Simulation summary

Task: estimate the harmonic transition-state theory on optB88-vdW//rev-vdW-DF2 result for the reaction Rh(EtCp)(chd)* → Rh(chd)* + (EtCp)* on Rh(111) precovered with 7.6 O per nm² (1.57 nm² cell, chd: 1,3-cyclohexadiene) (remark: the same calculation in rev-vdW-DF2 missed its lab check on clean surfaces' barriers; the layer rearranges into a lower form than its reference; includes a transfer of charge that depends on the cell, and is probably overstated; the layer has a lower arrangement that the search missed; counts from the reactant's rearranged layer; the top may be too high, as its layer is in a higher form than the reactant's; the search may have missed a lower arrangement of the layer; DFT didn't follow the whole path; may be too fast, as any rise to the separated fragments isn't counted).
Answer: log10(k_f/s⁻¹) at 200 °C -1.1, log10(k_f/s⁻¹) at 300 °C 1.1 and log10(k_f/s⁻¹) at 400 °C 2.7

Q: What does harmonic transition-state theory on rev-vdW-DF2 give for CH3CH2OH* → CH3CHOH* + H* on Cp-precovered Ir(111) (1.9 Cp/nm²) (lateral cell area: 1.61 nm²) (remark: this method missed its lab check on clean surfaces' barriers; the layer has a lower arrangement that the search missed)?
A: The log10(k_f/s⁻¹) at 200 °C is 6.8, the log10(k_f/s⁻¹) at 300 °C is 7.8, the log10(k_f/s⁻¹) at 400 °C is 8.6 and the log10 of the reverse rate constant in s⁻¹ at 300 °C, per site at unit coverages is 5.8.

Q: What does harmonic transition-state theory on optB88-vdW//rev-vdW-DF2 give for the reaction MoOCl3* → MoCl3* + O* on Mo(110) precovered with 23.2 B per nm² (1.12 nm² cell) (remark: the same calculation in rev-vdW-DF2 missed its lab check on clean surfaces' barriers; the barrier may be too high, as the path starts above the reactants' lowest state; may be too fast, as any rise to the separated fragments isn't counted)?
A: The log10(k_f/s⁻¹) at 200 °C is 3.1, the log10(k_f/s⁻¹) at 300 °C is 5.0, the log10(k_f/s⁻¹) at 400 °C is 6.3 and the log10 of the reactive sticking probability at 300 °C is 0.0.

Task: estimate the harmonic transition-state theory on optB88-vdW//rev-vdW-DF2 result for the dissociation of adsorbed CH3CH(CH3)OH into adsorbed CH3CH(CH2)OH and H on CH2CHCH2-precovered Ru(0001) (2.9 CH2CHCH2 per nm²) (lateral cell area: 1.02 nm²) (remark: the same calculation in rev-vdW-DF2 missed its lab check on clean surfaces' barriers; may be too fast, as any rise to the separated fragments isn't counted).
Answer: log10(k_f/s⁻¹) at 200 °C 3.3, log10(k_f/s⁻¹) at 300 °C 4.8 and log10(k_f/s⁻¹) at 400 °C 5.9